First-principles data

According to PBE+SOC, a (110)-cut slab of Ru1 Zr1 (approximately 11 Å thick, with Pt on the outermost Ru sites) has a DOS within ~0.2 eV of EF of 0.444 states/eV per atom.
At the WC+SOC level, a (0001) film of Li5In4 (about 9 Å thick ({111} on the underlying cubic axes)) shows a DOS within ~0.2 eV of EF of 0.271 states/eV per atom.
According to DFT-PBE, the (001) surface of rock-salt InP (16.4 Å thick film) has a DOS within ~0.2 eV of EF of 0.605 states/eV per atom.
At the DFT-PBEsol level, monoclinic Ir1 Pd2 Rh1 in C2/m shows a DOS within ~0.2 eV of EF of 1.468 states/eV per atom and a mean carrier speed at the Fermi energy of 3.419 10⁵ m/s.
At the DFT-PBEsol level, the (110) surface of ScZrGa2 in Pmmm (9.6 Å film) shows a DOS within ~0.2 eV of EF of 0.893 states/eV per atom.
According to DFT-PBE, the (11-20) surface of rhombohedral C3 Ta3 Ti1 in R3m (7.7 Å thick film) has a DOS within ~0.2 eV of EF of 0.579 states/eV per atom.
At the WC level, a (001)-cut slab of Cu6 Ni1 (t_film ≈ 8 Å, surface ∥ parent {311}_cubic, outermost Cu → Ag) shows a DOS within ~0.2 eV of EF of 0.419 states/eV per atom.
At the DFT-r2SCAN level, the (110) surface of body-centered cubic Li (9.7 Å thick film) shows a DOS within ~0.2 eV of EF of 0.473 states/eV per atom.
According to RPBE, the (100) surface of orthorhombic Ge1 Ni1 Pd1 Si1 in Pmn21 (7.0 Å thick film) has a DOS within ~0.2 eV of EF of 0.383 states/eV per atom.
According to DFT-r2SCAN, PdNi2 in P-3m1 has a DOS within ~0.2 eV of EF of 1.218 states/eV per atom, a mean carrier speed at the Fermi energy of 3.083 10⁵ m/s, a spin polarization near EF of -74.23 % and a highest spin moment of any atom of 0.858 Bohr magnetons.
According to DFT-PBE, a (100) film of Ti2WSi6 (about 8 Å thick ({001} on the underlying tetragonal axes)) has a DOS within ~0.2 eV of EF of 0.466 states/eV per atom.
According to r2SCAN+D3(BJ), the (0001) surface of LiMg2 in P63/mmc (22.7 Å film) has a DOS within ~0.2 eV of EF of 0.420 states/eV per atom.
According to DFT-r2SCAN, the (100) surface of WTiO4 in I-4m2 (3.9 Å film) has a DOS within ~0.2 eV of EF of 0.441 states/eV per atom.
At the DFT-PBE level, the (100) surface of orthorhombic Mo2 N2 Ru1 Ti1 in Imm2 (6.3 Å thick film) shows a DOS within ~0.2 eV of EF of 0.649 states/eV per atom.
At the DFT-PBE level, a (101)-cut slab of As2 Ca1 Co2 (slab thickness of about 11 Å, indexed in the ordered cell, As atoms nearest the surface replaced with Sb) (remark: doubtful: the cell isn't fully relaxed) shows a DOS within ~0.2 eV of EF of 0.802 states/eV per atom, a spin polarization near EF of -9.72 % and a highest spin moment of any atom of 0.544 Bohr magnetons.
According to DFT-PBEsol, the (100) surface of orthorhombic Pd1 Pt1 Si2 in Pmn21 (3.5 Å thick film) has a DOS within ~0.2 eV of EF of 0.640 states/eV per atom.
According to DFT-PBEsol, the (10-10) surface of δ′-NbN in P63/mmc (10.3 Å film) has a DOS within ~0.2 eV of EF of 0.507 states/eV per atom.
According to PBE+D3(BJ), the (100) surface of orthorhombic C1 Ge4 Si2 Sn3 in Imm2 (6.0 Å thick film) has a DOS within ~0.2 eV of EF of 0.244 states/eV per atom.
According to DFT-PBE, the (001) surface of orthorhombic SrCuO2 (6.0 Å thick film) has a DOS within ~0.2 eV of EF of 0.727 states/eV per atom.
According to DFT (LDA), hexagonal Mo1 P1 in P-6m2 has a DOS within ~0.2 eV of EF of 0.409 states/eV per atom and a mean carrier speed at the Fermi energy of 5.989 10⁵ m/s.
At the DFT-r2SCAN level, the (100) surface of tetragonal Ca1 N2 in I4/mmm (5.3 Å thick film) shows a DOS within ~0.2 eV of EF of 0.608 states/eV per atom.
At the DFT-r2SCAN level, the (001) surface of ZrTi4N5 in Immm (15.3 Å film) shows a DOS within ~0.2 eV of EF of 0.442 states/eV per atom.
According to DFT-PBEsol, tetragonal As1 Cu1 P1 Y1 in P4/nmm has a DOS within ~0.2 eV of EF of 0.172 states/eV per atom.
At the PW91 level, the (010) surface of monoclinic C6 Hf5 Nb1 in C2/m (4.9 Å thick film) shows a DOS within ~0.2 eV of EF of 0.489 states/eV per atom.
According to DFT-PBEsol, the (11-20) surface of hexagonal Cu1 Ni1 in P-6m2 (4.9 Å thick film) has a DOS within ~0.2 eV of EF of 1.314 states/eV per atom, a spin polarization near EF of -61.46 % and a highest spin moment of any atom of 0.511 Bohr magnetons.
According to DFT-PBEsol, the (110) surface of tetragonal ordered Zr0.5Ti0.5N in P4/mmm (11.1 Å thick film) has a DOS within ~0.2 eV of EF of 0.420 states/eV per atom.
At the DFT-r2SCAN level, rhombohedral Ge1 Sb2 Se2 Te2 in R-3m shows a DOS within ~0.2 eV of EF of 0.104 states/eV per atom.
At the BLYP level, the (110) surface of LiRh2As in Fm-3m (8.3 Å film) shows a DOS within ~0.2 eV of EF of 0.617 states/eV per atom.
At the DFT (LDA) level, a sheet of MoTe2 in P21/m (2 layers) shows a DOS within ~0.2 eV of EF of 0.323 states/eV per atom.
According to optB88-vdW, the (001) surface of orthorhombic Pb4 Pt1 in Ccce (6.7 Å thick film) has a DOS within ~0.2 eV of EF of 0.648 states/eV per atom.
According to DFT-PBE, tetragonal Fe1 Sb4 Ti1 in I422 has a DOS within ~0.2 eV of EF of 0.691 states/eV per atom, a spin polarization near EF of -27.28 % and a highest spin moment of any atom of 2.413 Bohr magnetons.
According to DFT-PBEsol, the (11-20) surface of trigonal Co1 Ni2 Si6 in P-3m1 (7.6 Å thick film) has a DOS within ~0.2 eV of EF of 0.272 states/eV per atom.